Calculated properties

HSE06 on r2SCAN+rVV10 geometries run on antipolar Pbca phase of HfO2 with 6.25% Si substitution on the cation sublattice, epitaxial constraint: polar phase (001), biaxial strain +2%, orientation of lowest energy for this phase, 1 SQS, Hf30Si2O64 (remark: not checked against measurements) finished: theoretical band gap (counting any defect levels) = 5.61 eV
HSE06 on r2SCAN+rVV10 geometries run on wurtzite GaN with 16.7% La on the cation sublattice, (0001) film, -2% biaxial strain, one Ga40La8N48 SQS, lowest-barrier unconstrained switching path found, 48 f.u. finished: theoretical band gap (at the transition state) = 2.43 eV